Within r²SCAN, AlB2-type lutetium diboride in P6/mmm, no. 191 (spin polarization neglected) is found to have an incompressibility of 183 GPa.

Fe2SiSe4 in I-42m, no. 121 was studied in r²SCAN, where its ρ_calc equals 4.15 g cm⁻³, its formation energy ΔE_cp relative to the most competing phases equals 134 meV atom⁻¹ and its crystal binding energy relative to isolated atoms equals 3.77 eV/atom.

Within r²SCAN+rVV10, paraelectric tin hypothiodiphosphate is found to have an E_f of -0.4 eV/atom.

iridium trioxide (IrO3) in R-3c, no. 167 was studied in r²SCAN+rVV10, where its total magnetic moment per atom equals 0.0 μB/atom.

Mn9O8Cl2 in C2/m, no. 12 was studied in r²SCAN+U, where its E_f equals -1.9 eV/atom.

manganese ditelluride (MnTe2) in R-3m, no. 166 was studied in r²SCAN, where its theoretical E_g equals 0.0 eV.

yttrium borate (YBO3) in Pnma, no. 62 was studied in HSE06, where its theoretical E_g equals 6.5 eV.

the lutetium beryllium oxide Lu2BeO4 in I4/mmm, no. 139 was studied in HSE06, where its theoretical direct band gap equals 4.90 eV and its ρ_calc equals 10.17 g cm⁻³.